Simulation summary

HSE06 gives KZrS2 in #166 a calculated band gap of 0.00 eV.
r²SCAN gives CrN2 in #187 a cell parameter a of 2.716 Å, a cell parameter along the c axis of 3.690 Å, a crystal density of 5.635 g/cc and an average nearest-neighbour interatomic distance of 1.549 Å.
HISS predicts that C4H11NO2S in #31 (+1.12% shear strain between [100] and [001]) has a calculated minimum vertical band gap of 8.885 eV and a direction-averaged hole mass m_h (harmonic mean) of 1.447 m_0.
AK13 predicts that LuAuO2 in #166 has an effective mass of electrons of 0.65 m_0.
r²SCAN gives In3AsS3 in Cm an effective mass of electrons of 0.14 m_0.
HSE06+D3 predicts that C18H4Cl4Sb4S4 in #2 (remark: doubtful: it relaxed to a cell whose proportions differ from the given one's by over 8%) has a calculated band gap of 1.62 eV.
LDA gives BiSbP2Te6 in #8 (-4.5% biaxial strain in the (100) plane, other dimensions held) a near-Fermi-level density of states (DOS, window half-width ≈ 0.2 eV) of 0.075 states/eV per atom.
GGA-PBEsol gives InNbP2O8 in #12 (at 6 GPa) a calculated band gap of 0.52 eV.
r²SCAN gives LaPdGeN in P4/nmm a crystal density of 7.849 g/cc, an average nearest-neighbour interatomic distance of 2.159 Å, a cell parameter a of 3.979 Å, a cell parameter along the c axis of 8.871 Å and a mean distance between the palladium site and the 4 closest atoms of 2.479 Å.
BEEF-vdW predicts that NdS3 in Cmcm has a near-Fermi-level density of states (DOS, window half-width ≈ 0.2 eV) of 0.283 states/eV per atom, a spin polarization ratio near the Fermi energy of 34.30 % and a largest local magnetic moment (spin contribution) of 2.904 Bohr magnetons.
HSE06 predicts that SrLa2SnO6 in R3 (+1% biaxial strain in the (0001) plane) (remark: doubtful) has a direction-averaged hole mass m_h (harmonic mean) of 1.603 m_0.
HSE06 predicts that Ni3In in Pm-3m (+1.5% shear strain between [001] and [110]) has a net magnetic moment μ of 0.35 μB/atom.
SCAN predicts that Mg2ZrPbO6 in #146 (+3% biaxial strain in the (0001) plane) has an effective mass of electrons of 0.55 m_0.
GGA-PBEsol predicts that Li2MnBr5 in Cm (remark: doubtful) has a direction-averaged hole mass m_h (harmonic mean) of 1.808 m_0.
PET-OMat-S (machine-learned potential) predicts that A15 Ta3Au (-2% biaxial strain in the (111) plane) has a total energy per atom referenced to zero strain of 5.962 meV per atom and an avg. in-plane stress (+ = tension) of -2.909 GPa.
SevenNet-0 (machine-learned potential) gives Ru6Al2GaB6 in #12 (remark: doubtful: it relaxed to a cell whose proportions differ from the given one's by over 8%) a lowest q = 0 optical phonon frequency ν_opt (minus sign if imaginary) of -48.92 cm^-1.